Pb3SnSe4 [No. 139], (100) face, 12.1 Å film by HSE06 => electron affinity 3.2 eV
Y4SbBi3 [P2/c], Te substituting for Bi (site 3 of 3), 16.7% Te by r2SCAN => density of states within about 0.4 eV of the Fermi level 0.200 states/eV per atom
ordered RbAl0.25In0.75BiH [No. 156] by MACE-MPA-0 (machine-learned potential) => shear modulus (Hill average) 9.35 GPa, Young's modulus (Hill average) 24.21 GPa, elastic constant C11 39.43 GPa, elastic constant C12 17.37 GPa, elastic constant C13 13.18 GPa, elastic constant C33 21.22 GPa
MoRu4Al3 [I4/mmm], (100) surface, 10.6 Å film by HSE06 => work function 4.8 eV
CaAg2In [No. 225], (110) face, 9.8 Å film by r2SCAN+D3(BJ)-ATM => calculated band gap 0.0 eV
Ti4RhAg [No. 123], (110) face, 8.5 Å film by optB88-vdW => density of states within about 0.2 eV of the Fermi level 1.262 states/eV per atom
TiAuZn2 [No. 216], (110) face, 11.0 Å film by rev-vdW-DF2 => density of states within about 0.2 eV of the Fermi level 0.486 states/eV per atom
ordered Ga0.5Al0.5As0.5Sb0.5 [No. 25], (100) face, 10.5 Å film by r2SCAN => surface energy 0.7 J/m²
MgCu3Zn9 [No. 2], neutral Cu vacancy defect (next to 10 Zn), 26-atom cell by GAM => density of states within about 0.4 eV of the Fermi level 0.249 states/eV per atom
β-NaN3, (10-10) face, 10.5 Å film by LDA => ionization energy 4.3 eV
Mg3ZnGa4 [Immm], (100) surface, 6.0 Å film by r2SCAN => surface energy 0.6 J/m²
monoclinic Y2O3 [C2/m], Pb substituting for Y (site 2 of 3), 1 in 12 by PET-OMat-S (machine-learned potential) => substitution energy 7.1 eV
Sc2FeRh5B2 [No. 127], Ta replacing Sc, 1 in 8 by r2SCAN => density of states within about 0.4 eV of the Fermi level 0.390 states/eV per atom, spin polarisation near the Fermi level -22.90 %, net spin moment of the cell 18.11 μB, largest spin moment on one atom 3.487 μB
ZrCo4P2 [No. 136], (001) face, 8.7 Å film by PBEsol => calculated band gap 0.0 eV
W2MoGe3Si3 [No. 8], neutral Ge vacancy defect (next to 2 Ge, 2 Mo, 3 Si and 3 W), 27-atom cell by PBEsol => density of states within about 0.4 eV of the Fermi level 0.346 states/eV per atom
ZrSnS3Se [No. 44], neutral Se vacancy defect, 24-atom cell, from the pure elements by PET-MAD-S 1.6 (machine-learned potential) => formation energy 1.9 eV
K2PbSeTe [No. 11], neutral Pb vacancy defect, 40-atom cell by optB86b-vdW (remark: doubtful: the moment doesn't fit the electron count, so bands are partly filled on this k-mesh) => net spin moment of the cell 0.880 μB, largest spin moment on one atom 0.302 μB
foordite (SnNb2O6), Ta replacing Nb, 1 in 8 by PET-MAD-S 1.6 (machine-learned potential) => substitution energy -0.7 eV
Li2CuPS4 [Aem2] by PET-OMat-S+D3(BJ) (machine-learned potential) => bulk modulus 52 GPa
AcZn2PN4 [I-42m], As substituting for N, 1 in 16 by r2SCAN => calculated widest gap near the Fermi level 1.750 eV, calculated gap between filled and empty levels 1.750 eV
NbV4Mn5 [No. 123], (101) face, 11.3 Å film by r2SCAN+rVV10 => density of states within about 0.2 eV of the Fermi level 0.650 states/eV per atom
hexagonal ZrO, (10-11) face, 7.8 Å film by PBEsol => work function 3.3 eV
LaSb2 [No. 14], (010) face, 3.6 Å film by HSE06 => calculated band gap 0.0 eV; vs observed: bulk LaSb2 (Cmce): band gap 0 eV (a metal, no gap)
ScPdGa [No. 187] by r2SCAN+SOC => density of states within about 0.2 eV of the Fermi level 0.545 states/eV per atom, mean Fermi velocity 4.661 10⁵ m/s
CuAl2O4 [No. 141], Mg replacing Cu, 1 in 4 by SCAN+rVV10 (remark: doubtful: it includes the strain energy of another functional's geometry) => substitution energy -5.5 eV
ZrS2 [No. 186] by HSE06+D3(BJ) => calculated widest gap near the Fermi level 1.753 eV, calculated gap between filled and empty levels 1.753 eV; vs observed: ZrS2 (P-3m1): band gap 1.82 eV
InMnF3 [No. 40], (010) face, 13.5 Å film by r2SCAN (remark: not the ground state) => electron affinity 2.4 eV
Hf2CN4 [No. 164], (11-20) face, 7.0 Å film by PBEsol => ionization energy 5.1 eV
SrNi2P2 [No. 139], (100) face, 15.6 Å film by r2SCAN-L => density of states within about 0.2 eV of the Fermi level 0.655 states/eV per atom
AlB2As3 [No. 119], (100) face, 5.3 Å film by r2SCAN => surface energy 1.1 J/m²
Rh2B [No. 58] by PBEsol => elastic Debye temperature 384.7 K
Co5Pt6Ni [Immm] by PBEsol => longitudinal speed of sound in a polycrystal 5.049 km/s, transverse speed of sound in a polycrystal 2.745 km/s, elastic Debye temperature 388.4 K